First-principles data

Within r²SCAN on r²SCAN+rVV10 geometries, a surface Ti atom (bonded to 5 O, and to C of the adsorbate; 0.7 Å below the adsorbate-free surface's top heavy atom) beside intact adsorbed AlMe3 on bare anatase TiO2(101) (coverage 0.86 per nm²) is found to have a ground-state Bader charge of Ti of 2.27 e.

Within r²SCAN on r²SCAN+rVV10 geometries, a surface Ti atom (bonded to 5 N, and to I of the adsorbate; 0.1 Å below the adsorbate-free surface's top heavy atom) beside intact adsorbed HI on bare TiN(100) (coverage 0.86 per nm²) (remark: at best metastable, as a reacted form is lower) is found to have a ground-state Bader charge of Ti of 1.80 e and a final-state Bader charge of Ti, including the core-hole charge of 1.43 e.

Within r²SCAN on r²SCAN+rVV10 geometries, a surface Ti atom (bonded to 8 Si, and to Cl of the adsorbate; 0.1 Å above the adsorbate-free surface's top heavy atom; one of 2 alike) beside intact adsorbed MoCl5 on clean C54-TiSi2(001) (coverage 0.64 per nm²) (remark: the thin slab distorts; the surface is metastable, as it has a lower form; at best metastable, as a reacted form is lower) is found to have a ground-state Bader charge of Ti of 1.32 e and a Ti atomic spin moment (ground state) of -0.01 Bohr magnetons.

Within DFT-r2SCAN, an Ti atom inserted into amorphous Ta39Al14N47 (relaxed from the largest voids, mean over sites) (remark: a learned potential made the glass) is found to have a Ti Bader charge in the transition state for the lowest-barrier migration hop of 1.45 e, an atomic volume of Ti from Bader analysis, saddle point of the easiest hop of 9.8 Å3, a magnetic moment of Ti at the saddle point of the lowest-barrier hop of 0.1 Bohr magnetons and a minimum Ti–neighbour separation at the saddle point of the most facile hop of 1.98 Å.

an Ti atom inserted into amorphous In2O3 (charge +4, mean over cells) was studied in DFT-r2SCAN (remark: a learned potential made the glass), where its QTAIM charge of Ti at the transition state of migration equals 2.24 e, its M_tot (migration transition state) equals 0.0 Bohr magnetons, its Ti nearest-neighbor distance at the top of the migration barrier equals 1.83 Å and its elastic strain energy of the glass network at the migration transition state equals 8.02 eV.

Within DFT-r2SCAN, a Ti atom (bonded to 3 O at 1.91 to 2.14 Å and 4 N at 2.07 to 2.58 Å; bonded to the added O; 0.4 Å outside the electrode's outer plane) at O on N's site (in the electrode's outer plane) in a stack of (010)-oriented monoclinic ZrO2 between two (001)-oriented TiN electrodes with O added at an areal density of 5.5 nm⁻² (remark: one small model of the interface) is found to have a ground-state Bader charge of Ti of 2.13 e.

Within DFT-r2SCAN, Ti replacing Al in AlMo3 in Pm-3n, No. 223 is found to have a partial charge on titanium from Bader analysis of 1.21 e, a magnetic moment on the Ti atom of 0 Bohr magnetons, a relaxation volume ΔV_rel of 2.9 Å3 and a nearest Ti–Mo separation of 2.78 Å.

an interstitial Ti in organosilicate glass (SiCOH) with a methyl-to-Si ratio of 1 (charge +1, mean over cells) was studied in DFT-r2SCAN (remark: the glass is a bond-switching model), where its Ti Bader charge, initial configuration of migration equals 1.78 e, its net spin moment at the start of migration equals 1 Bohr magnetons, its distance between Ti and the closest neighboring atom in the initial configuration for migration equals 1.72 Å and its strain energy of the glass in the initial state of migration equals 5.87 eV.